First-principles data

| formula | system | theory | net spin within the atom's Voronoi cell [electrons] |
|---|---|---|---|
| baddeleyite-type hafnium dioxide | (La_Hf–Ta_Hf) defect complex, charge -1, spin 1/2, about C1 symmetry, nucleus: Ta with 7 O at 1.98 to 2.25 Å, part of the defect and with the most spin | DD-PBE0 on HSE06 geometries | 0.663 |